[PBE+D3(BJ)] tetragonal Cl1 Hg1 I1 in P-4m2, +4.5% shear strain between [100] and [001]: m_e* = 0.20 m_0
[PBE+D3(BJ)] orthorhombic Mo3 S8 W1 in Imm2 (remark: doubtful): m_e* = 0.57 m_0
[LDA] monoclinic Ge8 S1 Se3 Te4 in Pm, +2.4% uniaxial strain along [010]: m_e* = 0.35 m_0
[PBE] monoclinic As1 Ga2 In4 P5 in Pm: m_e* = 0.04 m_0
[GFN1-xTB (tight binding)] 8H-SiC, +1.6% uniaxial strain along [1-100]: m_e* = 0.53 m_0; vs lab value: unstrained SiC (α, wurtzite, P63mc): electron mass = 0.6 m_e
[PBE] monoclinic Al1 La1 O6 Y2 in Cm (remark: doubtful): m_e* = 1.53 m_0
[PBEsol] In4Te5O in Cm: m_e* = 0.13 m_0
[PBEsol] hawleyite (CdS): m_e* = 0.11 m_0; vs lab value: CdS (wurtzite, P63mc): electron mass = 0.21 m_e (300 K)